Simulation summary

formula & space group & case & theory & result \\
\hline
tetragonal Cd$_{3}$BeN$_{2}$O & P4/mmm & - & HSE06 hybrid DFT & density of states within about 0.2 eV of the Fermi level 0.060 states/eV per atom \\
rock-salt tantalum(IV) carbide & Fm$\bar{3}$m & +1.5% uniaxial strain along [111] & r2SCAN meta-GGA & density of states within about 0.2 eV of the Fermi level 0.302 states/eV per atom; mean Fermi velocity 9.872 10⁵ m/s; energy relative to the unstrained cell 3.417 meV/atom; uniaxial stress, positive in tension 6.725 GPa \\